DFT results

According to DFT-r2SCAN, Rb2MgZn2Sn2S8 (C2) has a density of 3.66 g cm⁻³, an energy above the lowest-energy combination of other phases of 59 meV per atom and a crystal binding energy relative to isolated atoms of 3.40 eV/atom.
At the DFT-r2SCAN level, Lu2 Si3 V1 (#194) shows a density of 7.88 g cm⁻³, a crystal binding energy relative to isolated atoms of 5.11 eV/atom and a N(EF) of 0.475 per eV per atom.
At the r²SCAN+rVV10 level, Mo3 O12 V2 (#14) shows a density of 3.58 g cm⁻³, an energy above the lowest-energy combination of other phases of 45 meV per atom and a crystal binding energy relative to isolated atoms of 5.93 eV/atom.
According to r²SCAN+rVV10, KAgS (Cmcm) has a density of 3.85 g cm⁻³, an energy above the lowest-energy combination of other phases of 7 meV per atom and a crystal binding energy relative to isolated atoms of 3.17 eV/atom.
According to r²SCAN+rVV10, La2 Na2 Th5 (#164) has a density of 8.22 g cm⁻³, an energy above the lowest-energy combination of other phases of 30 meV per atom, a crystal binding energy relative to isolated atoms of 4.69 eV/atom and a N(EF) of 0.98 per eV per atom.
At the r²SCAN+rVV10 level, Ag1 Ba2 Bi1 Te1 (#194) shows a density of 6.48 g cm⁻³, an energy above the lowest-energy combination of other phases of 3 meV per atom and a crystal binding energy relative to isolated atoms of 3.85 eV/atom.
At the DFT-r2SCAN level, Li3 Mo4 N16 Si4 Ti3 (#156) shows a density of 4.89 g cm⁻³, an energy above the lowest-energy combination of other phases of 48 meV per atom, a crystal binding energy relative to isolated atoms of 5.70 eV/atom and a N(EF) of 0.16 per eV per atom.
According to r²SCAN+rVV10, C2 Y3 (#164) has a density of 4.60 g cm⁻³, a crystal binding energy relative to isolated atoms of 6.12 eV/atom and a N(EF) of 0.35 per eV per atom.